First-principles data

Compound, System, Method, Ionization potential [eV]
Sb6STe8, "two-dimensional crystal, biaxially strained in plane by +0.8%", TPSS, 4.96
GeSnI4, two-dimensional crystal, HSE06+D3(BJ), 6.31